Computed values

According to r2SCAN ΔSCF, a Ga atom (neighbours O at 1.80, 1.81 and 1.86 Å; H at 1.67 Å; nearest metal Zn at 3.05 Å; 1.67 Å from the defect) at an O vacancy holding two H (charge +2; as one H on metal and a hydroxyl; the missing O was bonded to 2 In, 1 Ga and 1 Zn; nearest metals Ga at 1.9 Å, Zn at 2.1 Å, In at 2.3 Å, In at 2.5 Å and Zn at 3.3 Å) in a-InGaZnO4 (cooling rate 3 K/ps) (remark: not checked against measurements; a learned potential made the glass; without the cell's charged background, about 0.2 eV higher per unit of positive charge) has a Ga 2p core-level binding energy shift relative to the Ga average in the defect-free film of 0.45 eV.